First-principles data

At the one-shot HSE06 on r²SCAN+rVV10 orbitals and geometries level, a Pca2_1 Hf₀.₅Zr₀.₅O₂ (011) slab in vacuum (8 cation layers) (polar axis c, Hf and Zr in alternate planes, with 1 H2O taken up on each face and 1 × (H⁺ taken off on the positive face and H⁺ added on the negative face) per 37 Å² cell) (remark: not checked against measurements; sensitive to the arrangement of H; the k-mesh can miss a band edge) shows an ionization energy at the positive polar face of 7.78 eV, a VBM depth below the vacuum level of the negative polar face of 7.52 eV, an electron affinity χ of the positively poled surface of 2.34 eV, an EA of the negatively polarized surface of 2.08 eV and a calculated energy gap (counting any surface states) of 5.44 eV.